We ran r2SCAN+D3(BJ) on Ge substituting for N in AgCNS in Pnnm (1 in 8) (remark: doubtful: it includes the strain energy of another functional's geometry) and found that its energy of substitution is 3.26 eV.
When MgCdZn4O6 in #12 is calculated with r2SCAN meta-GGA, the minimum nearest-neighbour distance is 2.039 Å.
We ran HSE03 on AgBiSF2(110) surface in #63 (11.0 Å thick film) (remark: doubtful: it includes the strain energy of another functional's geometry) and found that its surface formation energy is 0.15 J/m^2.
We ran rev-vdW-DF2 on ordered In0.6Al0.4As in #119 and found that its calculated largest energy gap near the Fermi level is 0.283 eV and its calculated electronic gap between occupied and empty levels is 0.283 eV.
When the neutral Cs vacancy in CsMg3CdAs3 in #25 (calculated in a cell of 32 atoms) is calculated with rev-vdW-DF2, the calculated largest energy gap near the Fermi level is 1.158 eV and the calculated electronic gap between occupied and empty levels is 0.000 eV.
When Sb2Si3S9 in #176 is calculated with PET-MAD-S 1.6 (machine-learned potential), the Voigt–Reuss–Hill shear modulus is 12.88 GPa, the polycrystalline Young's modulus (Hill) is 31.21 GPa, the stiffness matrix element C11 is 50.12 GPa, the stiffness matrix element C12 is 11.88 GPa, the stiffness matrix element C13 is 9.64 GPa and the stiffness matrix element C33 is 18.65 GPa.
We ran HISS on the (001) surface of FeCo5Ga6 in Immm (18.1 Å film) (remark: doubtful: it includes the strain energy of another functional's geometry) and found that its surface formation energy is 2.13 J/m^2.
When Ga replacing Ni in hexagonal perovskite barium nickelate (substitution level 1/6) is calculated with r2SCAN+rVV10, the calculated largest energy gap near the Fermi level is 1.803 eV and the calculated electronic gap between occupied and empty levels is 0.000 eV.
We ran r2SCAN meta-GGA on TiRh4Zn2Ge in #123 and found that its lattice constant a is 4.214 Å and its c-axis lattice parameter is 6.126 Å.
When CrPt7 in Fm-3m is calculated with HSE12, the near-Fermi-level density of states (DOS, window half-width ≈ 0.4 eV) is 0.640 states/eV per atom and the largest local magnetic moment (spin contribution) is 3.826 μ_B.
We ran r2SCAN meta-GGA on Sn replacing Al in CaNbIr2Al in #119 (substitution level 1/5) and found that its lattice constant a is 4.196 Å, its c-axis lattice parameter is 11.12 Å, its doped-site bond distance d_avg, averaged over the 4 nearest neighbours is 2.668 Å and its change in average atomic volume is 1.457 %.
We ran vdW-DF3-opt1 on YHf2Rh3(101) surface in #123 (9.2 Å thick film) and found that its near-Fermi-level density of states (DOS, window half-width ≈ 0.2 eV) is 0.780 states/eV per atom.
When Rh2CoAl in Fm-3m is calculated with GGA-PBEsol, the near-Fermi-level density of states (DOS, window half-width ≈ 0.2 eV) is 1.202 states/eV per atom, the mean Fermi velocity ⟨vF⟩ is 1.552 10⁵ m/s, the spin polarization near the Fermi level is -83.44 %, the Voigt–Reuss–Hill shear modulus is 80.85 GPa, the polycrystalline Young's modulus (Hill) is 216.6 GPa and the stiffness matrix element C11 is 284.7 GPa.
When IrPTe in #31 is calculated with SOGGA, the formation enthalpy is -0.51 eV/atom.
When Hf2ScRh2In3 in #40 is calculated with GGA-PBEsol (remark: doubtful), the mixing energy relative to Hf3Rh2In3 and Sc3Rh2In3 in the P-62m structure is -2.870 meV per atom.
When K2SnBr4 in #12 is calculated with r2SCAN meta-GGA, the volume is 35.3 Å³ per atom.